Mn_Ru in Ru(0001) (site depth 4.2 Å)
functional: BEEF-vdW on rescaled rev-vdW-DF2 geometries
remark: the same calculation in rev-vdW-DF2 missed its lab check on pure metals
substitutional formation energy referenced to a free Mn atom and solid Ru: -3.28 eV

reaction Rh(Me-amd)(CO)2(g) + 2 (CH3)2NNH2(g) → Rh(s) + 2 CH3NCH2(g) + 4 HCN(g) + 2 CO(g) + 11/2 H2(g), Me-amd: N,N'-dimethylacetamidinate
functional: optB88-vdW//rev-vdW-DF2
remark: this method missed its lab check, putting depositions too far uphill
reaction energy without zero-point or thermal corrections: 8.14 eV
reaction free energy ΔG(T = 200 °C, p_i = 1 bar for each gas): -0.58 eV
reaction free energy ΔG(T = 300 °C, p_i = 1 bar for each gas): -2.04 eV
reaction free energy ΔG(T = 400 °C, p_i = 1 bar for each gas): -3.52 eV

layered hexagonal AlN alloyed with Mg and Ti (8.33% and 8.33% of the cation sublattice, respectively), flat layers imposed, cell and ions relaxed to zero stress, single Al40Mg4Ti4N48 SQS cell
functional: r2SCAN+rVV10
remark: not checked against measurements
cell length a: 3.325 Å
c: 4.165 Å

N diffusion toward the bulk at the Mo(111) surface, N areal density 1.9 nm⁻², from the energetically preferred site in the top 2.15 Å to that 2.15–4.3 Å below the surface
functional: rev-vdW-DF2
overall electronic energy barrier (w/o ZPVE): 1.14 eV
zero-point vibrational energy (ZPVE) correction to the barrier height: -0.01 eV
pre-exponential factor at 300 °C: 6.7e+12 s⁻¹

adsorbed CH3CHC on the Mo–Si-terminated t-MoSi2(110) surface (t = tetragonal)
functional: rev-vdW-DF2
remark: this method missed its lab check
formation energy w.r.t. CH4(g) + H2(g): 2.01 eV

bare tungsten(110), reaction [C4H7O]* + Hf(NEtMe)4 → NEtMe* + [C4H7O]Hf(NEtMe)3* (Hf(NEtMe)4 = tetrakis(ethylmethylamido)hafnium) at a full inhibitor layer of butanal (bound by butanal → C4H7O* + ½ H2; 4.0 per nm²), cell footprint 1.48 nm², gas pressure set to 10 Pa
functional: transition-state theory on optB88-vdW//r2SCAN+rVV10
remark: not checked against measurements; from a constrained structure, not a true saddle; the final products' energy is unknown; the top may be a constrained point on the way into the layer; with estimated vibrations
log₁₀ of the net reaction rate per surface site (s⁻¹) at 150 °C, side reactions ignored: -44.1
log₁₀ of the net reaction rate per surface site (s⁻¹) at 250 °C, side reactions ignored: -37.0
log₁₀ of the net reaction rate per surface site (s⁻¹) at 350 °C, side reactions ignored: -32.2

Ge_Ni defect 0.5 Å beneath the Ni/Si-terminated (111) surface of NiSi, lattice constants ordered b < a < c
functional: BEEF-vdW on rescaled rev-vdW-DF2 geometries
remark: the same calculation in rev-vdW-DF2 missed its lab check on pure metals; a host atom moved far off its site
incorporation energy of Ge in place of Ni with respect to crystalline Ge and ferromagnetic crystalline Ni: 0.80 eV
solute segregation energy (zero at the corresponding site 4.0 Å deep, negative where this site is more stable): -2.12 eV

the gas-phase reaction WCl5(NH2) → WCl4(NH2) + Cl
functional: a collision-limit estimate on r2SCAN-D4//PBE0-D3(BJ)
remark: not checked against measurements
maximum possible log10 k∞ at 200 °C, k∞ in s⁻¹: -6.5
maximum possible log10 k∞ at 300 °C, k∞ in s⁻¹: -2.4
maximum possible log10 k∞ at 400 °C, k∞ in s⁻¹: 0.5

Ruddlesden-Popper Sr4Ti3O10 supercell (2 f.u.) in which Zr replaces 1 of the Ti atoms, stress-free, space group C2/m, the ideal Ruddlesden-Popper cell's axes a ≤ b, single domain at 0 K and fixed strain
functional: DFT (LDA)
remark: the same calculation in r2SCAN+rVV10 missed its lab check
smallest principal value of the zero-frequency dielectric tensor: 39.9
principal static dielectric constant ε_2 (ε_1 ≤ ε_2 ≤ ε_3): 129
static dielectric constant ε_s (largest principal component): 133

paired Y_Hf and V_O at the 180° DW on (010) in o-HfO2 (Pca2_1), for a complex in the +1 charge state at (0, 0, 0) and (0.25, -0.25, 0.25) of the nonpolar parent cell, 3-fold oxygen site, one complex per 53 Å² of Pbca-like wall, tetragonal distortion inverted, polar layers in registry
functional: LDA on r2SCAN+rVV10 geometries
remark: not checked against measurements; uncorrected for its images' field, which can attract the wall
energy of attraction between the defect and the domain wall (negative if they repel): 0.026 eV
absolute value of the defect energy difference between the two domains: 0.000 eV

amorphous SiO2 with 4.1 OH per nm², reaction [C2H3O2]* + Hf(NEtMe)4 → NEtMe* + [C2H3O2]Hf(NEtMe)3 (Hf(NEtMe)4 = tetrakis(ethylmethylamido)hafnium) at a full inhibitor layer of acetic acid (bound by AcOH + OH* → C2H3O2* + H2O; 3.4 per nm²), less one molecule per cell,, 1.45 nm² cell, gas at 10 Pa
functional: transition-state theory on ωB97M-V//r2SCAN+rVV10
remark: not checked against measurements; from a constrained structure, not a true saddle; one patch of a glass that a learned potential made; the slab has a lower form; with estimated vibrations
log₁₀ of the net reaction rate per surface site (s⁻¹) at 150 °C, side reactions ignored: -2.3
log₁₀ of the net reaction rate per surface site (s⁻¹) at 250 °C, side reactions ignored: -3.4
log₁₀ of the net reaction rate per surface site (s⁻¹) at 350 °C, side reactions ignored: -4.1

V_O + F near the interface of a-HfO2 on a-SiO2, 0.3 Å into the a-HfO2 from interface 1
functional: hybrid DFT (HSE06)
remark: one site in one model
total spin magnetisation in charge state 0: 1 μB
length of the shortest bond formed by the F atom, with Hf, charge state 0: 2.074 Å
q_IAO(F), charge state 0: -0.49 e
highest Hirshfeld atomic spin density, on Si, q = 0: 0.52 μB

low-density amorphous InGaZnO4 (5.24 g/cm³), Ga atom (bonded to 4 O; 3.73 Å from the defect) at interstitial H (charge -1; as a hydroxyl; nearest metals Ga at 2.5 Å, Zn at 2.5 Å, In at 2.7 Å, Zn at 3.0 Å and In at 3.1 Å)
functional: HSE06 on r2SCAN geometries
remark: such values missed their lab check; a learned potential made the glass; it may ionize in a larger cell; metals trap two of the electrons, and in HSE06 such forms are almost never as stable as charge +1; includes a lasting rearrangement of the glass
⁷¹Ga quadrupole coupling C_Q (eQV_zz/h): 15.1 MHz

cleavage of the Si–N bond of the silicon nitride cluster model Si(NH2)3-N(SiH3)2 by H3PO4 in aqueous solution, plus 3 explicit H2O, etchant conc. 1 M, proceeding associatively
functional: PBE0-D3(BJ)/SMD//B3LYP-D4
remark: this method missed its lab check; probably overstates the barrier, as another protonated group would leave first; ωB97M-V's Si-N barriers are far below those from measured etch rates
ΔG‡(25 °C, largest rise from reactants or any earlier minimum): 64.1 kJ/mol
log10 of the per-bond transition state theory rate in s⁻¹ at 25 °C in 1 M etchant: 1.6

N vacancy near the interface of pseudomorphic Al0.25Ga0.75N on GaN(0001), 3.6 Å into the GaN from interface 2 (N-face (000-1) GaN against Al0.25Ga0.75N), site bonded to 4 Ga
functional: DFT (r2SCAN)
remark: one site in one model; shallow levels aren't counted
q (E_VBM ≤ E_F ≤ E_CBM, GaN): 1 e

3C-SiC in F-43m, No. 216, hafnium-on-silicon substitution (Hf_Si), neutral, defect concentration 1 × 10²⁰ cm⁻³
functional: PBEsol (partly with r2SCAN force constants) + T-matrix and Boltzmann transport
remark: the same calculation in r2SCAN missed its lab check; from a small supercell, whose images affect the defect strongly
k_L (T = 200 K): 190 W/(m·K)
k_L (T = 400 K): 133 W/(m·K)
k_L (T = 600 K): 100 W/(m·K)

SiO2/Si0.5Ge0.5(001) strained to Si, Si dangling bond (backed by two Si and one Ge, a model of the Pb1 centre) near the interface, 1.0 Å into the Si0.5Ge0.5 from interface 1, total charge 0, reaction: Si• + H2 → Si-H + H
functional: hybrid DFT (HSE06)
remark: one path at one site in one model; this method missed its lab check
energy of the reaction-path starting point relative to the neutral dangling bond and H2 at infinite separation: 0.17 eV
transition-state energy, E_TS, with the bare neutral dangling bond and H2 in the gas phase as the energy zero: 1.39 eV
FS energy referenced to the separated reactants, neutral dangling bond and gas-phase H2: 1.23 eV
energy of the separated products relative to the separated reactants: 1.21 eV

amorphous In-Ga-Zn-O (In:Ga:Zn = 5:1:6), Zn atom (neighbours O at 1.87, 1.91, 1.94 and 2.07 Å; H at 1.76 Å; nearest metal Zn at 2.79 Å; 1.76 Å from the defect) at interstitial H (charge 0; as H on metal; nearest metals Zn at 1.6 Å, Zn at 1.8 Å, Zn at 2.4 Å, Zn at 3.2 Å and Zn at 3.3 Å)
functional: DFT (r2SCAN)
remark: a learned potential made the glass; the structure isn't a minimum in HSE06; this form is never the stable one in HSE06
local s spin magnetization inside the PAW sphere: -0.013 electrons
α minus β p-electron population in the atom's PAW sphere: -0.014 electrons
spin-up minus spin-down d occupation in the atom's PAW sphere: 0.139 electrons

wurtzite GaN in P6_3mc, No. 186, nitrogen vacancy paired with an iron-on-gallium substitution (V_N–Fe_Ga), charge +2, spin 2, about Cs symmetry, nucleus: Ga with 3 N at 1.87 to 1.88 Å, 3.66 Å from the atom with the most spin
functional: r2SCAN on HSE06 geometries
⁶⁹Ga quadrupole coupling constant: 99.9 MHz
net spin within the atom's Voronoi cell: -0.047 electrons

aqueous conversion of [Zr(O2)(OH)2(H2O)2] (roughly trigonal prismatic, singlet, ligand bound by 2 O) to [Zr(HO2)(OH)3(H2O)] (octahedral, singlet, ligand bound by 1 O and 1 OH, protonated at coordinated O), balanced by liquid water; ligand, in any protonation state: peroxide
functional: PBE0-D3(BJ)/SMD//B3LYP-D4 with no outer waters
remark: not checked against measurements
standard Gibbs energy change at 25 °C: 10.7 kJ/mol

HfZrO4 in Pc, No. 7, native oxygen interstitial paired with a silicon-on-hafnium substitution (O_i–Si_Hf), +2 charge state, polar o-phase, Hf and Zr ordered on alternate (001) planes, O site with O–Hf = 2.13–2.25 Å (×2) and O–Zr = 2.13–2.26 Å (×2)
functional: DFT (r2SCAN)
Bader partial charge q on one oxygen atom lying 4.6 Å from the defect center: -1.33 e
Bader partial charge q on one zirconium atom lying 5.0 Å from the defect center: 2.69 e

fcc Cu(111) with 7.9 O atoms per nm², deposited at random and annealed, mean of 2 samples, 89 Å² surface cell
functional: PBEsol + Boltzmann transport
remark: the same calculation in r2SCAN missed its lab check
diffusivity of surface scattering, 1 - p (0 if perfectly specular): 0.739
thickness-normalised excess resistivity Δρ·d for one surface of a thick film: 8.54 μΩ cm nm

the reaction BHN(C(CH3)(NCH(CH3)2))(CH(CH3)2)* → iPr-amd* + BH* on Co(0001), iPr-amd: N,N'-diisopropylacetamidinate
functional: harmonic transition-state theory on r2SCAN+rVV10//rev-vdW-DF2
remark: the same calculation in rev-vdW-DF2 missed its lab check on barriers
log10 of the site-normalized backward rate constant in s⁻¹ at unit coverages, 300 °C: 9.1

gas-phase reaction P(CF3)3 → P(CF3)2 + CF3
functional: PBE0-D3(BJ)
initial-state P-C bond length for the ligand that is lost: 1.899 Å
total WMBO to the leaving ligand: 0.89
relaxed bond stiffness (inverse compliance) of the bond being cleaved: 246 N/m
Σq_Bader over the atoms of the leaving ligand, reactant state: -0.49 e
ΔE_elec for dissociation into unrelaxed fragments: 292 kJ/mol